hybrid DFT (HSE06) gives GeSe4Zn2 (I-42m) a computed energy gap of 2.5 eV.
hybrid DFT (HSE06) predicts that S8Sc5Y3 (R-3m) has a computed energy gap of 0.0 eV.
hybrid DFT (HSE06) predicts that O8S2SnZn (R-3) has a computed energy gap of 5.6 eV.
hybrid DFT (HSE06) gives As4F13Rb (I-4) a computed energy gap of 6.9 eV.
DFT (r2SCAN) gives Ge3Ni4PtY2 (P-4m2) a computed energy gap of 0.0 eV.
hybrid DFT (HSE06) gives As2HeO3 (Fd-3m) a computed energy gap of 5.3 eV.
DFT (r2SCAN) gives YCuSi2 (Cmcm) a computed energy gap of 0.0 eV.
hybrid DFT (HSE06) gives Br5ClTl2V (I4mm) a computed energy gap of 1.6 eV.
DFT (r2SCAN) gives La2RhZn (P2_1/m) a computed energy gap of 0.0 eV.
DFT (r2SCAN) predicts that Cu2PdSr2 (C2/m) has a computed energy gap of 0.0 eV.
DFT (r2SCAN) gives In4NiPt (P4/mmm) a computed energy gap of 0.0 eV.
hybrid DFT (HSE06) predicts that La3NbO7 (Cmcm) has a computed energy gap of 4.3 eV. Experiment gives La3NbO7 (phase not stated) a band gap of 3.9 eV (powder).